At the r2SCAN with spin–orbit coupling level, Ti$_3$Fe$_4$Si$_4$ [Immm, orthorhombic] shows an iron orbital moment m$_{orb}$ for S ∥ c of 0.047 Bohr magnetons and an orbital moment per Fe atom (M ∥ a) of 0.047 Bohr magnetons. According to r2SCAN+rVV10, P4mm BaTiO3(100) on I4mm BaSrTi2O6(110) [perovskite (100)] has an interfacial dipole energy of 3.26 eV. According to r2SCAN+rVV10, CsAu$_3$Se$_2$ [P$\bar{3}$m1, trigonal] has a size of the Au NMR quadrupolar coupling C$_Q$ of 546 MHz and a frequency of the uppermost Au NQR line of 274 MHz. At the HSE06 with spin–orbit coupling level, electrons in BaMg$_2$Sn$_2$ [P4/nmm, tetragonal] shows a S (900 K, doping 1e+18 cm⁻³) of -2 μV K⁻¹, a S (900 K, doping 1e+19 cm⁻³) of -2 μV K⁻¹, a S (900 K, doping 1e+20 cm⁻³) of -1 μV K⁻¹ and a S (900 K, doping 1e+21 cm⁻³) of -1 μV K⁻¹. According to r2SCAN meta-GGA, ScAu [P2$_1$/m, monoclinic] has an EFG tensor eigenvalue V$_{zz}$ for Au of 24.5 ×10²¹ V/m² and an EFG asymmetry parameter η at the Au site of 0.02. At the r2SCAN meta-GGA level, Ir$_2$ZnIn [P4/mmm, tetragonal] shows an EFG tensor eigenvalue V$_{zz}$ for Ir of 0.43 ×10²¹ V/m², an EFG asymmetry parameter η at the Ir site of 0.00, a size of the Ir NMR quadrupolar coupling C$_Q$ of 8.53 MHz and a frequency of the uppermost Ir NQR line of 4.27 MHz. According to HSE06 hybrid DFT, Cs$_2$Sc$_7$CCl$_{18}$ [R$\bar{3}$, rhombohedral] has a max abs(m) in Sc atomic spheres of 0.14 Bohr magnetons. According to r2SCAN meta-GGA, the 197Au Mössbauer spectrum of PdAuO$_2$ [C2/m, monoclinic] has a gold quadrupole splitting Δ of -2.51 mm/s, an EFG tensor eigenvalue V$_{zz}$ for Au of -23.7 ×10²¹ V/m² and an EFG asymmetry parameter η at the Au site of 0.03. At the r2SCAN+U level, Mo$_2$Si$_4$O$_7$(PO$_4$)$_4$ [P$\bar{1}$, triclinic] (300 K) shows a median mean free path (MFP) of heat-conducting phonons of 3.4 nm and a median heat-carrier lifetime of 1.1 ps. According to r2SCAN meta-GGA, Ca$_3$Ir$_2$B [C2/c, monoclinic] has an EFG tensor eigenvalue V$_{zz}$ for Ir of -32.1 ×10²¹ V/m², an EFG asymmetry parameter η at the Ir site of 0.34, a size of the Ir NMR quadrupolar coupling C$_Q$ of 633 MHz and a frequency of the uppermost Ir NQR line of 323 MHz. At the r2SCAN meta-GGA level, Ba4Ti2IrO10 [Cmce] shows an unsigned on-site spin magnetic moment (Ir, w/ SOC) of 0.12 Bohr magnetons. At the r2SCAN with spin–orbit coupling level, K$_2$Mn$_3$V$_2$O$_8$(CO$_3$) [P6$_3$/m, hexagonal] shows an anisotropy constant K of 0.045 MJ/m³ and a magnetic anisotropy energy (MAE) of 0.024 meV per magnetic atom. According to r2SCAN meta-GGA, Ti$_3$Mn$_2$Pt [P4/mmm, tetragonal] has an E$_{hull}$ of 15 meV per atom. According to r2SCAN with spin–orbit coupling, VMnCo$_4$Si$_2$ [R$\bar{3}$m, rhombohedral] has an anisotropy constant K of -0.20 MJ/m³ and a magnetic anisotropy energy (MAE) of -0.023 meV per magnetic atom. According to r2SCAN with spin–orbit coupling, 6-manganese tetraphosphide (remark: The undoped crystal's own electrons and holes change the coefficient by 10 μV/K or more up to 10¹⁸ per cm³ at 600 K and up to 10¹⁹ at 900 K, and the second set's often at heavier doping and lower temperature too. Those values hang on the gap, and on giving electrons and holes the same relaxation time. r2SCAN usually makes a gap too narrow) has an undoped Seebeck coefficient along the best-conducting direction at room temperature of 236 μV K⁻¹, a thermoelectric power of the undoped crystal along its second-best conducting axis at room temperature of 482 μV K⁻¹ and a thermoelectric power of the undoped crystal along its second-best conducting axis at 900 K of 16 μV K⁻¹. At the r2SCAN with HSE06 band edges level, nitrogen replacing oxygen (N$_\text{O}$) in lutetium digermanate (Lu$_2$Ge$_2$O$_7$) [P$\bar{1}$, triclinic] (Wyckoff 2i, x = 0.04, y = 0.9, z = 0.64, growth conditions giving the defect its lowest formation energy) shows an energy of formation for net charge +2 with the electron chemical potential at the VBM of -0.45 eV. According to r2SCAN with HSE06 band edges, niobium replacing zirconium (Nb$_\text{Zr}$) in Fr$_2$ZrW$_3$O$_{12}$ [C2, monoclinic] (in the growth environment that most promotes this defect) (remark: further charges may be stable) has a midgap formation energy of -1.71 eV. At the r2SCAN meta-GGA level, BiTiSbO$_6$ [P$\bar{3}$1c, trigonal] (300 K) shows a median mean free path (MFP) of heat-conducting phonons of 2.6 nm and a median heat-carrier lifetime of 1.8 ps. According to HSE06 with spin–orbit coupling, holes in Rb$_2$PbO$_3$ [Cmc2$_1$, orthorhombic] has a S (900 K, doping 1e+18 cm⁻³) of 764 μV K⁻¹, a S (900 K, doping 1e+19 cm⁻³) of 566 μV K⁻¹, a S (900 K, doping 1e+20 cm⁻³) of 367 μV K⁻¹ and a S (900 K, doping 1e+21 cm⁻³) of 166 μV K⁻¹. According to r2SCAN with HSE06 band edges, a zirconium antisite on the lanthanum site (Zr$_\text{La}$) in lanthanum zirconium oxide (La$_2$Zr$_2$O$_7$) [C2/m, monoclinic] (remark: further charges may be stable) has a lower limit on the Huang–Rhys factor for hole capture by a center of charge 0 of 15.2. At the r2SCAN with spin–orbit coupling level, lanthanum(III) iodide (LaI$_3$) [Cmcm, orthorhombic] shows a thermoelectric power of the undoped crystal at 900 K with density-of-states scattering of 948 μV K⁻¹. At the r2SCAN meta-GGA level, Fe$_4$PtAl$_5$ [P4/mmm, tetragonal] shows an EFG tensor eigenvalue V$_{zz}$ for Pt of -9.07 ×10²¹ V/m² and an EFG asymmetry parameter η at the Pt site of 0.00. According to r2SCAN meta-GGA, Sr$_3$Pd$_2$Au$_2$Sn$_4$ [Immm, orthorhombic] has a size of the Au NMR quadrupolar coupling C$_Q$ of 429 MHz and a frequency of the uppermost Au NQR line of 219 MHz. At the r2SCAN meta-GGA level, Ba$_4$CaAg [P4/mmm, tetragonal] shows a partial DOS of Ba 5d states at E$_F$ per eV and Ba atom of 0.60, a partial DOS of Ca 3d states at E$_F$ per eV and Ca atom of 0.28 and a partial DOS of Ag 4d states at E$_F$ per eV and Ag atom of 0.018. At the r2SCAN with spin–orbit coupling level, Mn$_4$FeCo$_3$ [Immm, orthorhombic] shows an orbital moment per Fe atom (M ∥ a) of 0.049 Bohr magnetons and an orbital magnetic moment of iron with spins along the b axis of 0.048 Bohr magnetons. According to r2SCAN with spin–orbit coupling, Sb2Te2Se [R3m] (remark: The undoped crystal's own electrons and holes change the coefficient by 10 μV/K or more up to 10¹⁸ per cm³ at 300 K, up to 10¹⁹ at 600 K and up to 10²⁰ at 900 K, and the second set's often at heavier doping and lower temperature too. Those values hang on the gap, and on giving electrons and holes the same relaxation time. r2SCAN usually makes a gap too narrow. HSE06 gives these bands a gap of 0.28 eV) has a Seebeck coefficient along a at zero doping and T = 600 K of 4 μV K⁻¹ and a Seebeck coefficient along a at zero doping and T = 900 K of -11 μV K⁻¹. According to r2SCAN meta-GGA, Nb$_4$AuGaC$_2$ [P$\bar{6}$m2, hexagonal] has an EFG tensor eigenvalue V$_{zz}$ for Au of -33.9 ×10²¹ V/m², an EFG asymmetry parameter η at the Au site of 0.00, a size of the Au NMR quadrupolar coupling C$_Q$ of 449 MHz and a frequency of the uppermost Au NQR line of 225 MHz. At the r2SCAN meta-GGA level, the 193Ir Mössbauer spectrum of YIr$_3$B [Pm$\bar{3}$m, cubic] shows an iridium quadrupole splitting Δ of -1.48 mm/s, an EFG tensor eigenvalue V$_{zz}$ for Ir of -9.61 ×10²¹ V/m² and an EFG asymmetry parameter η at the Ir site of 0.00. At the r2SCAN+rVV10 with HSE06 band edges level, chalcopyrite MgGeAs$_2$(001)/cubic Ge(100), lattice match 3 (remark: this method missed its lab check) shows a conduction band lineup (MgGeAs$_2$ measured from Ge) of 0.27 eV. At the r2SCAN meta-GGA level, CaAu$_2$In$_3$ [Pmc2$_1$, orthorhombic] shows a 66 component of the elastic stiffness tensor in Voigt notation of 8.8 GPa. According to r2SCAN meta-GGA, TaPt$_9$Zn$_2$ [P4/mmm, tetragonal] has an EFG tensor eigenvalue V$_{zz}$ for Ta of -2.68 ×10²¹ V/m², a size of the Ta NMR quadrupolar coupling C$_Q$ of 205 MHz and a frequency of the uppermost Ta NQR line of 44.0 MHz. At the r2SCAN meta-GGA level, Nb$_2$Co$_3$Ir$_3$ [P$\bar{6}$m2, hexagonal] shows an EFG tensor eigenvalue V$_{zz}$ for Ir of 9.71 ×10²¹ V/m² and an EFG asymmetry parameter η at the Ir site of 0.02.